## triclinic HfSe2Cl2 (P-1)
HSE06+D3 results
volume per atom: 26 Å³ per atom

## tetragonal Au2AgIn (I-4m2)
HSE06 results
density of states N(E) averaged over approximately EF ± 0.2 eV: 0.251 states/eV per atom
mean Fermi velocity ⟨vF⟩: 12.49 10⁵ m/s